DFT results

When Ga6Al4As5P3Sb2 [#5] is calculated with DFT-HSE06, the energy of mixing from Ga3Al2P4Sb and Ga3Al2As4Sb in the Imm2 structure is 3.891 meV/atom.

We ran GFN1-xTB (tight binding) on Ga3Al2As3PSb [#5] and found that its energy of mixing from Ga3Al2P4Sb and Ga3Al2As4Sb in the Imm2 structure is -7.228 meV/atom.